Computed values

orthorhombic MgHF (Pmn21) by r2SCAN → r2SCAN gap without SOC 5.44 eV
SbN2Te2 (C2/m) by r2SCAN+rVV10 → bulk modulus K 14 GPa
monoclinic Ru3Rb8O8 (C2/m) by r2SCAN+rVV10 → E_form -1.3 eV/atom
monoclinic CaTl2Cs2Cl6 (C2/m) by r2SCAN+rVV10 → closest Ca–Cl contact distance 2.73 Å, closest Tl–Cl contact distance 3.06 Å, closest Cs–Cl contact distance 3.38 Å
monoclinic Y4GeSbSe2 (P2/m) by r2SCAN+rVV10 → resistivity × MFP, worst axis 28.6 ×10⁻¹⁶ Ω m²
hexagonal GaAuHf4C2 (P-6m2) by r2SCAN → lightness in the CIE L*a*b* color space 73, CIELAB a* (+ red, − green) -4, b* 7, C* value in CIELAB color space 8
HfSnCl6 (P-31c), 119Sn Mössbauer spectrum by r2SCAN+rVV10 → Sn isomer shift relative to CaSnO3 or SnO2 4.31 mm/s, quadrupolar splitting for Sn -0.21 mm/s, V_zz at the Sn nucleus 2.55 ×10²¹ V/m², η_Q(Sn) 0.00
tetragonal Rh6WTa (P4/mmm) by r2SCAN → 5d-projected electron count per Ta site in the occupied bands 3.7, occupied Ta 5d band centre relative to E_F -3.58 eV, 5d-projected electron count per W site in the occupied bands 4.7, occupied W 5d band centre relative to E_F -3.76 eV, 4d-projected electron count per Rh site in the occupied bands 8.2, occupied Rh 4d band centre relative to E_F -3.33 eV
tetragonal Sn2In2Au7Ag (I4/mmm) by r2SCAN → V/N 22 Å³/atom
trigonal Rh12Zr2P7 (P-3) by r2SCAN → resistivity × MFP, worst axis 38.3 ×10⁻¹⁶ Ω m²
monoclinic Ag5Pt6 (C2/m) by r2SCAN → average QTAIM atomic volume of Pt 17.0 Å3, average QTAIM atomic volume of Ag 14.8 Å3
triclinic C5H16Cl2O9P2Zn (P-1) by r2SCAN+rVV10 → bulk modulus K 16 GPa